Within r²SCAN on r²SCAN+rVV10 geometries, one Cl2 molecule in amorphous SiO2 (at one cell's bottleneck, in a ring of 9 Si and 9 O atoms, centred 2.46 Å from the nearest atom of the undisturbed glass, closest contact Cl to O 2.85 Å) (remark: not checked against measurements; a learned potential made the glass) is found to have an Ea for permeation (highest transition state on the easiest route through the glass vs. the free gas) of 0.59 eV and a migration barrier from the lowest-energy site to the highest saddle point on the most favorable path through the glass of 0.84 eV.

Within rev-vdW-DF2 on r²SCAN+rVV10 geometries, one H2 molecule in a-SiOC (9 at.% C, H-free, Si42C10O64 supercell) (at the bottleneck of one simulation cell, within a ring of 9 Si and 9 O, centered 2.41 Å from the nearest atom of the unperturbed glass, shortest contact H···O 2.11 Å) (remark: not checked against measurements; the glass is a bond-switching model) is found to have an Ea for permeation (highest transition state on the easiest route through the glass vs. the free gas) of 0.15 eV and a migration barrier from the lowest-energy site to the highest saddle point on the most favorable path through the glass of 0.29 eV.

Within PBE0-D3(BJ) on r²SCAN+rVV10 geometries, one Kr atom in amorphous SiOCN with 11% H (modelled as Si40O40N18C10H14) (at one cell's bottleneck, in a ring of 11 Si, 2 C, 2 N and 7 O atoms, centred 2.29 Å from the nearest atom of the undisturbed glass, closest contact Kr to H 2.47 Å) (remark: not checked against measurements; the glass is a bond-switching model) is found to have an Ea for permeation (highest transition state on the easiest route through the glass vs. the free gas) of 0.51 eV and a migration barrier from the lowest-energy site to the highest saddle point on the most favorable path through the glass of 0.85 eV.

Within rev-vdW-DF2 on r²SCAN+rVV10 geometries, one CO molecule in phosphosilicate glass with one P to eight Si (modelled as Si32P4O74) (remark: not checked against measurements; the glass is a bond-switching model; in some cells what the saddle joins is unconfirmed, or the top is approximate, as no saddle converged) is found to have an activation energy for permeation, from the gas phase to the top of the easiest path through the glass (median of 5 cells) of 0.90 eV and a diffusion energy barrier ΔE_diff (top of the easiest pathway through the glass, with the lowest-energy site as zero), median value for 5 cells of 1.21 eV.

Within rev-vdW-DF2 on r²SCAN+rVV10 geometries, one H2O molecule in fluorinated silicate glass (SiOF) containing 7 at.% F (Si36F8O68 cell) (at the bottleneck of one simulation cell, within a ring of 11 Si and 11 O, centered 1.96 Å from the nearest atom of the unperturbed glass, shortest contact H···O 2.30 Å) (remark: not checked against measurements; the glass is a bond-switching model) is found to have an Ea for permeation (highest transition state on the easiest route through the glass vs. the free gas) of 0.04 eV and a migration barrier from the lowest-energy site to the highest saddle point on the most favorable path through the glass of 0.46 eV.

Within rev-vdW-DF2 on r²SCAN+rVV10 geometries, one CO2 molecule in porous organosilicate glass (SiCOH) with two methyl groups to three Si (modelled as Si27C18O45H54) (at one cell's bottleneck, centred 2.64 Å from the nearest atom of the undisturbed glass, closest contact C to H 2.75 Å) (remark: not checked against measurements; the glass is a bond-switching model; one of the path's saddles is unconfirmed, so the barrier may be too low; a lower path may be missing) is found to have an Ea for permeation (highest transition state on the easiest route through the glass vs. the free gas) of -0.16 eV and a migration barrier from the lowest-energy site to the highest saddle point on the most favorable path through the glass of 0.16 eV.

Within r²SCAN on r²SCAN+rVV10 geometries, one HF molecule in a-Si4O5N2 (at the bottleneck in one periodic cell, closest contact 1.43 Å between H of the gas and O of the glass, opening centred 1.86 Å from the nearest atom of the undisturbed structure) (remark: not checked against measurements; a learned potential made the glass; for the intact gas, which may also react with the glass; the gas reacts beyond the saddle) is found to have an Ea for permeation (highest transition state on the easiest route through the glass vs. the free gas) of 0.39 eV and a migration barrier from the lowest-energy site to the highest saddle point on the most favorable path through the glass of 0.82 eV.

Within r²SCAN on r²SCAN+rVV10 geometries, one CO2 molecule in amorphous SiO2 containing one OH for every six silicon atoms (simulated as Si36O75H6) (at the bottleneck in one periodic cell, closest contact 1.83 Å between O of the gas and H of the glass, opening centred 2.14 Å from the nearest atom of the undisturbed structure) (remark: not checked against measurements; the glass is a bond-switching model; a lower path may be missing) is found to have an Ea for permeation (highest transition state on the easiest route through the glass vs. the free gas) of 0.53 eV and a migration barrier from the lowest-energy site to the highest saddle point on the most favorable path through the glass of 0.83 eV.